At the r2SCAN+U level, monoclinic In2MnF8 [C2/m, #12] (at 300 K) shows a cutoff frequency for 50% of the phonon heat transport of 57 cm⁻¹ and a cutoff frequency for 90% of the phonon heat transport of 192 cm⁻¹.
According to r2SCAN+U, rhombohedral CrAlIn2O6 [R3, #146] (at 300 K) has a cutoff frequency for 50% of the phonon heat transport of 71 cm⁻¹ and a cutoff frequency for 90% of the phonon heat transport of 132 cm⁻¹.
At the r2SCAN+U level, monoclinic ScVP2O8 [C2/m, #12] (at 300 K) shows a cutoff frequency for 50% of the phonon heat transport of 94 cm⁻¹ and a cutoff frequency for 90% of the phonon heat transport of 240 cm⁻¹.
According to r2SCAN, Mg7SiN6 [Ibam] (at 600 K) has a cutoff frequency for 50% of the phonon heat transport of 92 cm⁻¹ and a cutoff frequency for 90% of the phonon heat transport of 294 cm⁻¹.
At the r2SCAN level, tetragonal AlNd2O3N [I4mm, #107] (at 600 K) shows a cutoff frequency for 50% of the phonon heat transport of 85 cm⁻¹ and a cutoff frequency for 90% of the phonon heat transport of 470 cm⁻¹.
According to r2SCAN+rVV10, Rb5Au3O2 [Pbam] (at 300 K) has a cutoff frequency for 50% of the phonon heat transport of 27 cm⁻¹ and a cutoff frequency for 90% of the phonon heat transport of 127 cm⁻¹.
According to r2SCAN, double perovskite NbYbSr2O6 (at 600 K) has a cutoff frequency for 50% of the phonon heat transport of 58 cm⁻¹ and a cutoff frequency for 90% of the phonon heat transport of 166 cm⁻¹.
According to r2SCAN, monoclinic CdAg2SiTeS3 [Cm, #8] (at 300 K) has a cutoff frequency for 50% of the phonon heat transport of 22 cm⁻¹ and a cutoff frequency for 90% of the phonon heat transport of 82 cm⁻¹.
According to r2SCAN+rVV10, mackinawite (ferrous sulfide) [P4/nmm, #129] (at 600 K) has a cutoff frequency for 50% of the phonon heat transport of 57 cm⁻¹ and a cutoff frequency for 90% of the phonon heat transport of 131 cm⁻¹.
According to r2SCAN+rVV10, rhombohedral MnNiTeS [R3m, #160] (at 300 K) has a cutoff frequency for 50% of the phonon heat transport of 35 cm⁻¹ and a cutoff frequency for 90% of the phonon heat transport of 84 cm⁻¹.
At the r2SCAN level, triclinic Al2BaGeS6 [P1, #1] (at 600 K) shows a cutoff frequency for 50% of the phonon heat transport of 39 cm⁻¹ and a cutoff frequency for 90% of the phonon heat transport of 228 cm⁻¹.
At the r2SCAN level, orthorhombic VCu3Te2Se2 [Cmm2, #35] (at 300 K) shows a cutoff frequency for 50% of the phonon heat transport of 36 cm⁻¹ and a cutoff frequency for 90% of the phonon heat transport of 67 cm⁻¹.
According to r2SCAN+rVV10, orthorhombic BiGa4As3 [Amm2, #38] (at 300 K) has a cutoff frequency for 50% of the phonon heat transport of 49 cm⁻¹ and a cutoff frequency for 90% of the phonon heat transport of 107 cm⁻¹.
According to r2SCAN, orthorhombic Al2BiSbO8 [Cmmm, #65] (at 600 K) has a cutoff frequency for 50% of the phonon heat transport of 89 cm⁻¹ and a cutoff frequency for 90% of the phonon heat transport of 285 cm⁻¹.
At the r2SCAN level, ZnAl4O7 [C2/c] (at 300 K) shows a cutoff frequency for 50% of the phonon heat transport of 65 cm⁻¹ and a cutoff frequency for 90% of the phonon heat transport of 369 cm⁻¹.
According to r2SCAN, Ti3Pt4Bi2Sb2 [I-42m] (at 300 K) has a cutoff frequency for 50% of the phonon heat transport of 37 cm⁻¹ and a cutoff frequency for 90% of the phonon heat transport of 79 cm⁻¹.
At the r2SCAN+U level, tetragonal CoKO2 [P4/nmm, #129] (at 300 K) shows a cutoff frequency for 50% of the phonon heat transport of 71 cm⁻¹ and a cutoff frequency for 90% of the phonon heat transport of 339 cm⁻¹.
According to r2SCAN, orthorhombic HfCuTlSe3 [Cmcm, #63] (at 300 K) has a cutoff frequency for 50% of the phonon heat transport of 55 cm⁻¹ and a cutoff frequency for 90% of the phonon heat transport of 128 cm⁻¹.
At the r2SCAN level, BaSr2MgSi2O8 [P-3m1] (at 600 K) shows a cutoff frequency for 50% of the phonon heat transport of 125 cm⁻¹ and a cutoff frequency for 90% of the phonon heat transport of 409 cm⁻¹.
At the r2SCAN level, Ca2SiF8 [C2/m] (at 300 K) shows a cutoff frequency for 50% of the phonon heat transport of 75 cm⁻¹ and a cutoff frequency for 90% of the phonon heat transport of 231 cm⁻¹.
At the r2SCAN level, Ruddlesden-Popper Zn2K3F7 (at 300 K) shows a cutoff frequency for 50% of the phonon heat transport of 67 cm⁻¹ and a cutoff frequency for 90% of the phonon heat transport of 243 cm⁻¹.
At the r2SCAN level, orthorhombic Ti2PdBa4O10 [Cmce, #64] (at 300 K) shows a cutoff frequency for 50% of the phonon heat transport of 56 cm⁻¹ and a cutoff frequency for 90% of the phonon heat transport of 349 cm⁻¹.
At the r2SCAN+U level, orthorhombic TiNiZnO4 [Imma, #74] (at 300 K) shows a cutoff frequency for 50% of the phonon heat transport of 65 cm⁻¹ and a cutoff frequency for 90% of the phonon heat transport of 210 cm⁻¹.
According to r2SCAN+rVV10, triclinic Ga2MgTe2Se2 [P1, #1] (at 300 K) has a cutoff frequency for 50% of the phonon heat transport of 33 cm⁻¹ and a cutoff frequency for 90% of the phonon heat transport of 75 cm⁻¹.
According to r2SCAN+U, tetragonal VMg2F6 [P42/mnm, #136] (at 300 K) has a cutoff frequency for 50% of the phonon heat transport of 108 cm⁻¹ and a cutoff frequency for 90% of the phonon heat transport of 253 cm⁻¹.
According to r2SCAN+rVV10, CrNbSe4S [P21/m] (at 300 K) has a cutoff frequency for 50% of the phonon heat transport of 52 cm⁻¹ and a cutoff frequency for 90% of the phonon heat transport of 119 cm⁻¹.
According to r2SCAN+U, Sr2MnAlO5 [Ima2] (at 300 K) has a cutoff frequency for 50% of the phonon heat transport of 67 cm⁻¹ and a cutoff frequency for 90% of the phonon heat transport of 422 cm⁻¹.
At the r2SCAN level, zinc-blende beryllia (at 300 K) shows a cutoff frequency for 50% of the phonon heat transport of 385 cm⁻¹ and a cutoff frequency for 90% of the phonon heat transport of 559 cm⁻¹.
At the r2SCAN level, CsGa3(SeO3)2F6 [P63mc] (at 300 K) shows a cutoff frequency for 50% of the phonon heat transport of 43 cm⁻¹ and a cutoff frequency for 90% of the phonon heat transport of 239 cm⁻¹.
At the r2SCAN level, orthorhombic calcium thiogallate [Fddd, #70] (at 300 K) shows a cutoff frequency for 50% of the phonon heat transport of 40 cm⁻¹ and a cutoff frequency for 90% of the phonon heat transport of 91 cm⁻¹.
At the r2SCAN+U level, triclinic V4O7F5 [P1, #1] (at 600 K) shows a cutoff frequency for 50% of the phonon heat transport of 93 cm⁻¹ and a cutoff frequency for 90% of the phonon heat transport of 392 cm⁻¹.
According to r2SCAN+rVV10, luzonite-type Ga3InAs4 (at 300 K) has a cutoff frequency for 50% of the phonon heat transport of 47 cm⁻¹ and a cutoff frequency for 90% of the phonon heat transport of 118 cm⁻¹.